DFT results

thermal ALD of Mo on Mo(110) from MoO2Cl2, then SiH(CH3)3, doses: 10 Pa for 2 s then 100 Pa for 10 s, with 5 s purges; a mean-field microkinetic model on rev-vdW-DF2 (worse than guessing on published processes) (remark: this model missed its lab check; some by-products' volatility is assumed; saturation is unsure, as dense layers rebuild the surface; no growth of Mo, with solid C favoured; that may be false, as this functional puts deposition too far uphill); net per-cycle Mo growth at 100 °C: 0.00 atoms/nm²; net per-cycle Mo growth at 200 °C: 0.00 atoms/nm²; net per-cycle Mo growth at 300 °C: 0.00 atoms/nm²